Simulation summary

[ωB97M-V/SMD//B3LYP-D4] the second transition state in the aqueous cleavage of the Ge-O bond of Ge(OGeH3)(OH)2-OGeH3 (a cluster model of GeO2) by H2O2 (keeping its O-O bond), 3 further explicit waters, etchant at 1 mol/L, associative path; at this point: H transfer: Wiberg index of the scissile Ge–O bond to the leaving group = 0.53, q_IAO(central Ge) = 1.70 e, net atomic charge of the leaving O from IAO population analysis = -0.87 e
[ωB97M-V/SMD//B3LYP-D4] first intermediate in the aqueous cleavage of the Ge-O bond of Ge(OH)3-OSiH3 (a cluster model of SiGe's oxide) by HF, 6 further explicit waters, etchant at 1 mol/L, associative path; at this point: adduct: Wiberg index of the scissile Ge–O bond to the leaving group = 0.56, q_IAO(central Ge) = 1.76 e, net atomic charge of the leaving O from IAO population analysis = -0.99 e, Ge–F Wiberg index for the newly created bond = 0.44